First-principles data

Formula & Symmetry & System & Theory & Electronic DOS in a window of about ±0.2 eV centered on the Fermi energy [states/eV per atom] \\
\hline
CsRbO2Cl & Cm & (010) surface, 4.9 Å film & PBEsol & 2.042 \\